Computed values

With r²SCAN+rVV10, we obtain for PaOCl (space group #166) a Cl 3p orbital occupancy per atom of 5.3 and a mean energy of the filled chlorine 3p states measured from the valence band edge of -5.57 eV.

With r²SCAN+rVV10, we obtain for ZnNiMnTe3 (space group #11) a Te 5s orbital occupancy per atom of 1.9, a normalized first moment of the occupied Te 5s projected density of states about EF of -11.45 eV, a Te 5p orbital occupancy per atom of 4.6 and a normalized first moment of the occupied Te 5p projected density of states about EF of -3.02 eV.

Calculations on TaCoRhGa (space group #216) with DFT (r2SCAN) yield a Ga 4s orbital occupancy per atom of 1.1, a normalized first moment of the occupied Ga 4s projected density of states about EF of -8.01 eV, a Ga 4p orbital occupancy per atom of 2.6 and a normalized first moment of the occupied Ga 4p projected density of states about EF of -4.03 eV.

Calculations on Ca2Au4ZnGa3 (space group #115) with DFT (r2SCAN) yield an Au 5d orbital occupancy per atom of 9.6, a normalized first moment of the occupied Au 5d projected density of states about EF of -5.13 eV, a Zn 3d orbital occupancy per atom of 10, a normalized first moment of the occupied Zn 3d projected density of states about EF of -7.54 eV, a Ga 4s orbital occupancy per atom of 1.5 and a normalized first moment of the occupied Ga 4s projected density of states about EF of -6.53 eV.

With DFT (r2SCAN), we obtain for Sr4IrZn3 (space group #25) an Ir 5d orbital occupancy per atom of 8.8, a normalized first moment of the occupied Ir 5d projected density of states about EF of -1.78 eV, a Zn 3d orbital occupancy per atom of 10 and a normalized first moment of the occupied Zn 3d projected density of states about EF of -7.28 eV.

Calculations on La4NiBi2 (space group #139) with r²SCAN+rVV10 yield a Bi 6s orbital occupancy per atom of 1.6, a normalized first moment of the occupied Bi 6s projected density of states about EF of -10.91 eV, a Bi 6p orbital occupancy per atom of 3.7 and a normalized first moment of the occupied Bi 6p projected density of states about EF of -2.47 eV.

With r²SCAN+rVV10, we obtain for YInS2 (space group #160) an Y 4d orbital occupancy per atom of 1.8, an In 5s orbital occupancy per atom of 1.8, a mean energy of the filled indium 5s states measured from the valence band edge of -3.33 eV, an In 5p orbital occupancy per atom of 1.0, a S 3p orbital occupancy per atom of 4.7 and a mean energy of the filled sulfur 3p states measured from the valence band edge of -2.97 eV.

With r²SCAN+rVV10, we obtain for TlBiHgTe3 (space group Cmcm) a Tl 6s orbital occupancy per atom of 1.9, a mean energy of the filled thallium 6s states measured from the valence band edge of -4.80 eV, a Tl 6p orbital occupancy per atom of 1.1, a Bi 6s orbital occupancy per atom of 2.0, a mean energy of the filled bismuth 6s states measured from the valence band edge of -10.65 eV and a Bi 6p orbital occupancy per atom of 2.6.

With r²SCAN+U, we obtain for NaCeSn2Br8 (space group P2/m) a Ce 5d orbital occupancy per atom of 1.6, a Ce 4f orbital occupancy per atom of 1.2, a mean energy of the filled cerium 4f states measured from the valence band edge of -0.11 eV, a Sn 5s orbital occupancy per atom of 2.0, a mean energy of the filled tin 5s states measured from the valence band edge of -5.08 eV and a Sn 5p orbital occupancy per atom of 1.4.

Calculations on Rb2OsCl5F (space group #107) with r²SCAN+rVV10 yield a F 2p orbital occupancy per atom of 5.5 and a mean energy of the filled fluorine 2p states measured from the valence band edge of -5.25 eV.

Calculations on Cs2NbNiS4 (space group #70) with r²SCAN+rVV10 yield a Cs 5p orbital occupancy per atom of 6.0, a mean energy of the filled cesium 5p states measured from the valence band edge of -8.60 eV, a Ni 3d orbital occupancy per atom of 8.6, a mean energy of the filled nickel 3d states measured from the valence band edge of -1.83 eV, a Nb 4d orbital occupancy per atom of 4.0 and a S 3p orbital occupancy per atom of 4.7.

Calculations on VOBrCl (space group C2) with r²SCAN+U+rVV10 yield a V 3d orbital occupancy per atom of 3.2, a mean energy of the filled vanadium 3d states measured from the valence band edge of -2.38 eV, an O 2p orbital occupancy per atom of 4.6, a mean energy of the filled oxygen 2p states measured from the valence band edge of -3.39 eV, a Br 4p orbital occupancy per atom of 5.3 and a mean energy of the filled bromine 4p states measured from the valence band edge of -1.66 eV.